Calculated properties

Crystal & Symmetry & System & Theory & Result & expt. \\
\hline
Co3Pd5 & P4/mmm & +3% biaxial strain in the (001) plane & DFT (PBEsol) & volume 13 Å³ per atom & - \\
Mo12As3P & Fm-3 & - & PET-MAD-S 1.6 (machine-learned potential) & bulk modulus 224 GPa & - \\
CH$_{3}$SiNO & #62 & at 6 GPa & PBEsol+D3(BJ) & calculated smallest direct gap 3.942 eV & - \\
Ir5Au & P4/mmm & - & DFT (PBEsol) & lowest optical phonon at the zone centre (negative if imaginary) 67.83 cm⁻¹ & - \\
InCuBi$_{2}$O$_{2}$S$_{2}$ & #115 & - & DFT-LDA & energy of formation -0.7 eV per atom & - \\
ordered W$_{0.75}$Mo$_{0.25}$O$_{3}$ & #25 & at 8 GPa & r2SCAN meta-GGA & volume 13 Å³ per atom & - \\
langasite-type La$_{3}$Ga$_{5}$SnO$_{14}$ & - & - & HSE06 hybrid DFT & calculated smallest direct gap 5.303 eV & band gap = 4.6 eV (langasite family) \\
CsErS$_{2}$ & #166 & - & PBEsol+SOC & net moment 0.7 μB per atom & - \\
CaRuCuSi$_{2}$ & #5 & - & HSE06 hybrid DFT & density of states within about 0.4 eV of the Fermi level 0.354 states/eV per atom & - \\
Sc$_{2}$MnAgC & #123 & sheared by +0.75% between the [001] and [110] axes & r2SCAN meta-GGA & density of states within about 0.4 eV of the Fermi level 0.478 states/eV per atom; largest spin moment on one atom 3.367 μB; energy relative to the unstrained cell 0.182 meV/atom; shear stress 0.469 GPa & - \\
ordered Ta$_{0.75}$Nb$_{0.25}$N & #44 & under biaxial strain of +1% in the (010) plane, other dimensions fixed & rSCAN & density of states within about 0.2 eV of the Fermi level 0.035 states/eV per atom & - \\
MgZrPd$_{2}$ & #119 & - & HSE06 hybrid DFT & density of states within about 0.4 eV of the Fermi level 0.502 states/eV per atom & - \\